Computed values

crystal, method, remark, result
Ti2AlC (0001)/Ba2HfS4 (001) interface, r²SCAN+rVV10 with HSE06 band edges, this method failed a lab check: a barrier's change between two metals on one substrate, barrier height ΦBn -1.39 eV; barrier height ΦBp 3.01 eV
Cr2AlC (0001)/Pd3B (010) interface, r²SCAN+rVV10, -, work of separation 4.36 J/m^2; shortest interatomic distance across the interface 2.47 Å; work function of Cr2AlC minus that of Pd3B 0.09 eV